- amorphous InGaZnO4, Zn atom (neighbours O at 2.02, 2.04, 2.06, 2.18 and 2.19 Å; nearest metal In at 3.01 Å; 2.25 Å from the defect) at interstitial H (charge +1; as a hydroxyl; nearest metals Zn at 2.2 Å, In at 2.6 Å, Ga at 2.7 Å, In at 2.8 Å and Ga at 2.9 Å): HSE06 on r²SCAN geometries (remark: such values missed their lab check; a learned potential made the glass) quadrupole coupling C_Q of ⁶⁷Zn -14.9 MHz, field-gradient asymmetry η 0.67